MgAlB4 [P6/mmm], (11-20) surface, 9.1 Å film
functional: TASK
DOS within ~0.2 eV of EF: 0.173 states/eV per atom

NbSi2C3 [Imm2], (010) surface, 9.7 Å film
functional: v2-sregTM
DOS within ~0.2 eV of EF: 0.261 states/eV per atom